Formula, Case, Functional, Remark, Initial-state O 1s core-level shift (CLS) from the mean O binding energy in the defect-free film [eV], Defect-induced initial-state shift in the O 1s binding energy of the same atom [eV]
am-InGaZnO4, "O atom (bonded to 1 In, 1 Ga and 1 Zn; 2.89 Å from the defect) at an O vacancy (charge +2; the missing O was bonded to 2 In and 2 Zn; nearest metals Zn at 2.2 Å, In at 2.3 Å, In at 2.4 Å, Zn at 2.5 Å and Zn at 3.4 Å)", r2SCAN meta-GGA, "not checked against measurements; a learned potential made the glass; without the cell's charged background, about 0.2 eV higher per unit of positive charge; with the core hole its sign may differ", -0.32, 0.41